Q: What does PBE give for ordered ScIn0.5Ga0.5O3 (P-3m1)?
A: The computed smallest direct gap is 2.059 eV.

Q: What does r2SCAN give for cubic CsSnBr3 (Pm-3m) (+1% biaxial strain in the (110) plane)?
A: The cell volume per atom is 40.3 Å³/atom.